With r²SCAN, we obtain for the (105) surface of Sc4TaRu5 (P4/mmm) a specific surface energy of 2.24 J m-2.
With r²SCAN+rVV10, we obtain for the (110) surface of PtBiSb (P213) a specific surface energy of 1.09 J m-2.
With r²SCAN, we obtain for Ba3Hf2Se7(001) (I4/mmm, No. 139) a specific surface energy of 0.31 J m-2.
With r²SCAN, we obtain for Zr3AsN(010) (Cmcm, No. 63) a specific surface energy of 1.67 J m-2.